Computed values

Crystal	Space group	Case	Method	Volume [Å³ per atom]
Mg6Tl2N	Fm-3m, no. 225	-	PET-OMAD-S (machine-learned potential)	19
TiZrSnS6	Cm, no. 8	-	rVV10	22
K2TeBr4I2	I4/m, no. 87	-	DFT-PBEsol	36
monoclinic AlNbO4	-	[010] axis strained uniaxially by +3%	DFT-PBEsol	12
CaNi3Al2	P6/mmm, no. 191	-	DFT-PBEsol	15
Mg2YCo2	I4/mmm, no. 139	-	AM05	18
Li2ScYSe4	P2/m, no. 10	-	PET-MAD-S 1.6 (machine-learned potential)	22
Ca2Ir2GaSi	P4mm	-	DFT-PBEsol	20